Simulation summary

Crystal & Symmetry & Case & Functional & Cell length a [Å] & c [Å] & ⟨d$_{NN}$⟩ (dopant site, 8-fold coordination) [Å] & ΔV/V (per-atom volumes) [%] \\
\hline
ThSiS & I4/mmm & Ge$_{Si}$ center, 1-in-10 replacement & r²SCAN & 3.917 & 17.21 & 2.951 & 0.251 \\